Simulation summary

formula & symmetry & case & functional & Ca–S nearest-neighbour bond length for charge +2 [Å] & off-center displacement of Ca (charge state +2) [Å] \\
\hline
wurtzite CdS & P63mc & Ca on Cd's site & DD-RSH-CAM & 2.59 & 0.64 \\